{"formula": "GaCr₃N", "sg": "#115", "xc": "r2SCAN", "⟨q_Bader⟩(Cr) [e]": 0.80, "⟨q_Bader⟩(Ga) [e]": -0.69, "⟨q_Bader⟩(N) [e]": -1.73}
{"formula": "Pt4Cu3", "sg": "C2/m", "xc": "r2SCAN", "⟨q_Bader⟩(Pt) [e]": -0.26, "⟨q_Bader⟩(Cu) [e]": 0.35}
{"formula": "XeF₃", "sg": "#14", "xc": "r2SCAN+rVV10", "⟨q_Bader⟩(Xe) [e]": 1.79, "⟨q_Bader⟩(F) [e]": -0.60}
{"formula": "ReRb₃Cs₂O₆", "sg": "#12", "xc": "r2SCAN", "⟨q_Bader⟩(Cs) [e]": 0.83, "⟨q_Bader⟩(Rb) [e]": 0.84, "⟨q_Bader⟩(Re) [e]": 3.07, "⟨q_Bader⟩(O) [e]": -1.21}